According to rev-vdW-DF2, the band of the antisymmetric C-H stretch of CH2 bonded to C and Ru (2 modes per cell) at the reacting site after the step O-H* + Ru(EtCp)(dmpd) → O-Ru(dmpd)* + EtCpH (dmpd = 2,4-dimethylpentadienyl) on (101) surface of α-cristobalite SiO2 with 4.9 Q³ silanols/nm² (1.6 nm² per periodic cell) (remark: not checked against measurements; the product may have lower forms) has an infrared intensity (per cell, field normal to the surface) of 3.4 km/mol.